Computed values

r²SCAN gives YAu₉ (C2/m) a bulk modulus B of 134 GPa.